DFT (PBEsol) predicts that V_{Se}× (site 3 of 3) in Nb₂PtSe₆ [#12] (27-atom supercell) has a density of states within about 0.4 eV of the Fermi energy of 0.320 states/eV per atom.
r2SCAN+SOC predicts that BiInAu₄Sb₂ [#139] has a density of states within about 0.4 eV of the Fermi energy of 0.461 states/eV per atom.